First-principles data

Ni₃RhZn₄ [Pmmm, orthorhombic]
functional: r2SCAN
average volume per atom: 12.0 Å3/atom

CuCdAlS3 [C2221]
functional: DD-r²SCANH with spin-orbit coupling
minimum direct energy gap less the fundamental gap with the dielectric-dependent hybrid DD-r²SCANH: 0.01 eV

delafossite CuGaO2 [R-3m]
functional: r²SCAN+U
four-phonon contribution to the total scattering rate of heat-carrying phonons at 300 K (BTE, r2SCAN+U): 15.1 %

ScCu₄Hg [F4̄3m, cubic]
functional: r2SCAN
average volume per atom: 14.2 Å3/atom